Computed values

| formula | symmetry | theory | result |
|---|---|---|---|
| ordered Sn0.25Ge0.125Si0.625 | Cm | PET-OMAD-S (machine-learned potential) | bulk modulus B0 68 GPa |
| BaReO3 | Pm-3m | r2SCAN | electronic DOS in a window of about ±0.4 eV centered on the Fermi energy 0.564 states/eV per atom |